According to optB86b-vdW, the AbA BcB AbA CaC AbA polytype of 5-layer WS2 (site letters run upward through the stack, cations lowercase and anions uppercase) (remark: not checked against measurements) has an a (constrained to the monolayer lattice constant aML) of 3.168 angstrom, an interlayer E_bind (per interface) of 25.10 meV/Å^2, a potential step (top vacuum minus bottom vacuum) of 0.4 mV and an OOP 2D polarization (positive when pointing up) of 0.004 pC/m.
At the r2SCAN+rVV10 level, 3-layer MoS2 with AbA CaC AbA stacking (site letters run upward through the stack, cations lowercase and anions uppercase) shows an a (constrained to the monolayer lattice constant aML) of 3.171 angstrom, a potential step (top vacuum minus bottom vacuum) of 0.0 mV and an OOP 2D polarization (positive when pointing up) of 0.000 pC/m.